DFT results

[hybrid DFT (HSE06)] LaPS (101) surface (#62), La-terminated, with LaS beneath, from the bulk band edges: ionization energy = 3.8 eV
[DFT (r2SCAN)] BaAu2GeS4 (010) surface (#20), Ba-terminated, with 2 S beneath, from the bulk band edges: ionization energy = 3.4 eV
[hybrid DFT (HSE06)] orthorhombic YF3 (101) surface, F-terminated, with F beneath, from the bulk band edges: ionization energy = 10.8 eV
[hybrid DFT (HSE06)] ZnIn3AsTe4 (P1), (2-10) surface, ending in ZnIn3AsTe3 over Te, from the bulk band edges: ionization energy = 5.6 eV
[DFT (r2SCAN)] ordered Ge0.4375Si0.5625 (120) surface (#1), Ge4Si4-terminated, with Ge3Si5 beneath, from the bulk band edges: ionization energy = 5.0 eV
[r²SCAN+U] LaCu3Fe4O12 (100) surface (#204), terminated by half a plane of Fe, with 2 O beneath, from the bulk band edges: ionization energy = 6.5 eV
[r²SCAN+U] CaFe2O(BO3)2 (0001) surface (#155), terminated by half a plane of Ca, with O3B beneath, from the bulk band edges: ionization energy = 4.9 eV
[DFT (r2SCAN)] SrS2 (112) surface (#140), terminated by half a plane of Sr2S2, with S beneath, from the bulk band edges: ionization energy = 3.8 eV